First-principles data

formula	case	theory	remark	²⁷Al isotropic hyperfine coupling constant [MHz]	²⁷Al anisotropic hyperfine constant b (A∥ = a + 2b) [MHz]
aluminium nitride	gold substitutional on aluminum (Au(Al)), charge +2, spin 1, about C3v symmetry, nucleus: Al with 4 N at 1.87 to 1.96 Å, 3.11 Å from the atom with the most spin, mean of 3 alike	r2SCAN on HSE06 geometries	the isotropic part lacks core polarization	1.88	0.41